LDA gives the (11-20) surface of B2NP (P3m1) (7.2 Å film) an ionization potential of 5.14 eV.
PBE+D3 gives a (110)-oriented surface of SiO2 (silica) (I-4) (12.5 Å slab) an ionization potential of 8.11 eV. Measurements on SiO2 (amorphous) find an ionisation energy of 9.4 eV.